Computed values

Within r2SCAN, intermetallic In3Al (P4/mmm, No. 123) is found to have a real dielectric function ε_1(633 nm) of -49 and an imaginary relative permittivity (2nk) at 633 nm of 14. Within r2SCAN, Cu2CdSnSe2S2 (Fmm2, No. 42) is found to have a per-atom electron population of the occupied Cu(3d) states of 9.8, an occupied Cu 3d band center relative to the valence band maximum of -1.82 eV, a per-atom electron population of the occupied Cd(4d) states of 10, an occupied Cd 4d band center relative to the valence band maximum of -8.97 eV, a per-atom electron population of the occupied Sn(5s) states of 1.3 and an occupied Sn 5s band center relative to the valence band maximum of -8.81 eV.